DFT results

Li2MoO4 (lithium molybdenum oxide) (No. 227) was studied in HSE06, where its calculated Eg equals 5.47 eV.

intermetallic Mg5InBi4(0001) (No. 164) (slab: large) was studied in r2SCAN, where its r2SCAN-calculated chlorine adsorption energy ΔE_Cl equals -1.14 eV.

Within r2SCAN+rVV10, PbHf2SnSe2S4 (No. 31) is found to have a formation energy per atom of -1.29 eV per atom.

Y5Ta2N5 (yttrium tantalum nitride) (No. 139) was studied in r2SCAN, where its formation energy per atom equals -1.58 eV per atom.